Computed values

Formula, Symmetry, Case, Method, Remark, Result
CuAl intermetallic, R-3m, "(11-20) facet, 4.1 Å thick film", WC, -, vacuum work function 4.33 eV
BrCl3N4Zr4, -, nanosheet, PBE, doubtful, E_vac − E_CBM 4.70 eV